{"compound": "Fr2RbCmCl6", "space_group": "Fm-3m", "method": "r2SCAN+rVV10", "Cm–Cl nearest-neighbor distance [angstrom]": 2.68, "dNN(Rb–Cl) [angstrom]": 3.05, "dNN(Fr–Cl) [angstrom]": 4.06}
{"compound": "monoclinic ZnVAs2O7", "space_group": "P21/c, #14", "method": "r2SCAN+U", "dNN(V–O) [angstrom]": 1.65, "dNN(As–O) [angstrom]": 1.67, "dNN(Zn–O) [angstrom]": 1.95}
{"compound": "triclinic Fe4O5F3", "space_group": "P-1, #2", "method": "r2SCAN+U", "dNN(Fe–O) [angstrom]": 1.85, "dNN(Fe–F) [angstrom]": 1.99}
{"compound": "orthorhombic PrRhGe", "space_group": "Pnma, #62", "method": "DFT-r2SCAN", "dNN(Rh–Ge) [angstrom]": 2.59, "dNN(Pr–Rh) [angstrom]": 3.00}
{"compound": "orthorhombic Y2ZnIn3", "space_group": "Pmm2, #25", "method": "DFT-r2SCAN", "dNN(Zn–In) [angstrom]": 2.66, "nearest-neighbour In–In distance [angstrom]": 2.83, "dNN(Y–In) [angstrom]": 3.19, "dNN(Y–Zn) [angstrom]": 3.23}
{"compound": "BaSrAuGeSi2", "space_group": "Fmmm", "method": "DFT-r2SCAN", "nearest-neighbour Si–Si distance [angstrom]": 2.35, "dNN(Au–Si) [angstrom]": 2.44, "dNN(Ge–Si) [angstrom]": 2.44, "dNN(Sr–Ge) [angstrom]": 3.37, "dNN(Ba–Ge) [angstrom]": 3.48}
{"compound": "orthorhombic La2YNi", "space_group": "Cmcm, #63", "method": "DFT-r2SCAN", "dNN(Y–Ni) [angstrom]": 2.76, "dNN(La–Ni) [angstrom]": 2.80}
{"compound": "U2Co6Al19", "space_group": "C2/m", "method": "DFT-r2SCAN", "dNN(Co–Al) [angstrom]": 2.31, "dNN(U–Al) [angstrom]": 3.00}
{"compound": "orthorhombic ScZrGa2", "space_group": "Amm2, #38", "method": "DFT-r2SCAN", "nearest-neighbour Ga–Ga distance [angstrom]": 2.54, "dNN(Sc–Ga) [angstrom]": 2.81, "dNN(Zr–Ga) [angstrom]": 2.83}
{"compound": "half-Heusler ThNiSn", "method": "DFT-r2SCAN", "dNN(Ni–Sn) [angstrom]": 2.84, "dNN(Th–Ni) [angstrom]": 2.84}
{"compound": "orthorhombic NaNiNpS3", "space_group": "Cmcm, #63", "method": "DFT-r2SCAN", "dNN(Ni–S) [angstrom]": 2.27, "dNN(Np–S) [angstrom]": 2.71, "dNN(Na–S) [angstrom]": 3.00}
{"compound": "Co4Al3Si", "space_group": "P4/mmm", "method": "DFT-r2SCAN", "dNN(Co–Si) [angstrom]": 2.37, "dNN(Co–Al) [angstrom]": 2.44}
{"compound": "rhombohedral Y4AgZn3", "space_group": "R-3m, #166", "method": "DFT-r2SCAN", "dNN(Y–Zn) [angstrom]": 3.04, "dNN(Y–Ag) [angstrom]": 3.11}
{"compound": "trigonal PbRhIO6", "space_group": "P312, #149", "method": "DFT-r2SCAN", "dNN(I–O) [angstrom]": 1.92, "dNN(Rh–O) [angstrom]": 2.03, "dNN(Pb–O) [angstrom]": 2.53}
{"compound": "monoclinic RaV(PO4)2", "space_group": "C2/m, #12", "method": "r2SCAN+U", "dNN(P–O) [angstrom]": 1.52, "dNN(V–O) [angstrom]": 1.84, "dNN(Ra–O) [angstrom]": 2.86}
{"compound": "CmH2Br", "space_group": "R-3m", "method": "r2SCAN+rVV10", "Cm–H nearest-neighbor distance [angstrom]": 2.23, "Cm–Br nearest-neighbor distance [angstrom]": 2.96}